{"formula": "an isolated pair of neutral Be and I atoms", "case": "lowest electronic state found, classical scattering by the repulsive part of the potential, by centre-of-mass energy", "xc": "scalar-relativistic ωB97M-V", "remark": "not checked against measurements; the basis may hold a barely bound electron too tightly", "elastic momentum-transfer cross section Qm at 3000 eV [Å²]": 0.256}